r2SCAN+U run on NiCs₃O₄ [I4̄2m, no. 121] finished: D_calc = 4.50 g cm⁻³, formation energy with respect to competing phases = 178 meV atom⁻¹
HSE06 hybrid DFT run on CsGeBi [P63mc] finished: calculated E_g (direct) = 0.31 eV
r2SCAN+U+rVV10 run on MoTl₃Cl₅ [Pc, no. 7] finished: calculated band gap = 3.1 eV
r2SCAN meta-GGA run on InRh₂Ca [Fm3̄m, no. 225] finished: formation energy per atom = -0.5 eV atom⁻¹
r2SCAN meta-GGA run on LuGdO₂Se [Cmce, no. 64] finished: total magnetic moment per atom = 0.0 μ_B/atom
r2SCAN+rVV10 run on Mg2In2Se5 [P1] finished: D_calc = 4.47 g cm⁻³, cohesive energy E_c = 3.50 eV atom⁻¹
r2SCAN+rVV10 run on Cr2S2BrCl [Pmm2] finished: formation energy per atom = -1.2 eV atom⁻¹
r2SCAN meta-GGA run on LiCuGe [P-4m2] finished: V/N = 14 Å3/atom
HSE06 hybrid DFT run on AgCaLiC₄ [Cm, no. 8] finished: calculated band gap = 3.2 eV
r2SCAN+U run on VFeMnO₆ [P2₁, no. 4] finished: largest atomic magnetic moment = 3.86 μB, saturation magnetisation μ_0M_s = 0.00 T, magnetic energy difference ΔE = E_other − E_FM (lowest-energy other order) = -57 meV per magnetic atom
HSE06 hybrid DFT run on VK₃O₄ [I4̄3m, no. 217] finished: calculated band gap = 5.5 eV
r2SCAN meta-GGA run on RuZrSi [Pnma, no. 62] finished: calculated band gap = 0.0 eV [measured: RuZrSi (Fe2P type, P-62m): band gap = 0 eV (a metal, no gap)]